When Ga-site Pb ($\mathrm{Pb_{Ga}}$) in Ga$_{3}$Sr$_{3}$Si$_{2}$SbO$_{14}$ (space group P321, trigonal) (1 in 6) is calculated with DFT-PBEsol, the total spin moment per cell is 1 Bohr magnetons and the largest local magnetic moment (spin contribution) is 0.174 Bohr magnetons.